Computed values

According to r2SCAN meta-GGA, CuGe2Zr2 [C2/m, #12] has a mean imaginary dielectric constant ε₂ due to interband transitions at wavelengths of 800 to 2500 nm of 27.